Simulation summary

α-cristobalite SiO2(101) with 4.9 single silanols per nm², surface O atom (bonded to H and Si, and to Nb of the adsorbate; donating an H bond to O; level with the adsorbate-free surface's top heavy atom) beside intact adsorbed Nb(OEt)5, coverage 0.61 per nm² by PBEsol ΔSCF on r²SCAN+rVV10 geometries (remark: its lab check passed, but had no case like this) => O 1s binding energy (referenced to the vacuum level of the adsorbate-free surface, calibrated to one measured line) 538.69 eV, binding energy offset of the oxygen 1s photoemission peak from the substrate's own peak 0.75 eV
hydroxylated monoclinic HfO₂ (001) facet with 7.6 μ-OH groups per nm², surface O atom (bonded to 2 Hf, and to Hf of the adsorbate; 0.7 Å below the adsorbate-free surface's top heavy atom) beside the adsorbed product of the step O-Hf(NEtMe)3* + H2O → O-Hf(NEtMe)2(OH)* + HNEtMe (earlier: Hf(NEtMe)4 binds at O-H and loses NEtMe as HNEtMe), coverage 0.95 per nm² by r²SCAN ΔSCF on r²SCAN+rVV10 geometries (remark: its lab check passed, but had no case like this; the product may have lower forms) => O 1s binding energy (referenced to the vacuum level of the adsorbate-free surface, calibrated to one measured line) 534.79 eV, binding energy offset of the oxygen 1s photoemission peak from the substrate's own peak -0.51 eV, O 1s initial-state shift vs. the substrate line -0.55 eV, final-state contribution to the O 1s core-level shift relative to the substrate peak 0.04 eV